Computed values

Q: What does a mean-field microkinetic model on optB88-vdW//rev-vdW-DF2 (worse than guessing on published processes) give for Ru thermal ALD on Ru(0001) with RuCl4 as the precursor and CH3OH as the co-reactant (doses: 10 Pa for 2 s then 100 Pa for 10 s, with 5 s purges) (remark: this model missed its lab check; no growth of Ru; that may be false, as this functional puts deposition too far uphill)?
A: The net Ru growth per cycle (100 °C) is 0.00 atoms/nm² and the net Ru growth per cycle (200 °C) is 0.091 atoms/nm².